RPBE gives B diffusion along the coherent interface of W(001) with TiN(001) (1:1 surface unit cells, twist angle 0°, in-plane strain in TiN of 5.9% and 5.9%) (remark: the same calculation in r2SCAN missed its lab check; an idealized interface) an interstitial B Em ∥ [010] of 2.19 eV and an interstitial B Em ∥ [-100] of 2.19 eV.
RPBE predicts that boundary diffusion of B along the Σ13 (510)[001] symmetric tilt GB in body-centered cubic Mo (remark: the same calculation in r2SCAN missed its lab check) has an interstitial B Em ∥ [001] of 2.60 eV and an interstitial B Em ∥ [1-50] of 3.50 eV.